Calculated properties

strontium cobalt oxide (SrCo2O3) (#65) by DFT-PBE => average DOS within approximately ±0.2 eV of the Fermi level 0.898 states/eV per atom, electron spin polarization in an energy window around EF -70.81 %, maximum site-projected spin moment 1.507 μ_B
manganese platinum nitride (Mn3PtN) (#115), -3.6% biaxial strain in the (001) plane, other dimensions held by PET-OMat-S (machine-learned potential) (remark: doubtful) => E_strain 25.22 meV per atom, average in-plane normal stress (+ tensile, − compressive) -9.176 GPa
lead lanthanum aluminum oxide (PbLaAlO4) (#107) by DFT-PBEsol => density ρ 8.119 g/cc, average nearest-neighbor distance 2.091 Å, cell length a 3.771 Å, lattice parameter c 12.57 Å, ⟨dNN⟩ (Pb site, 9-fold coordination) 2.667 Å
tungsten molybdenum nitride (WMoN2) (#44) by DFT-PBE => average DOS within approximately ±0.2 eV of the Fermi level 0.532 states/eV per atom, Fermi velocity averaged over the Fermi surface 5.787 10⁵ m/s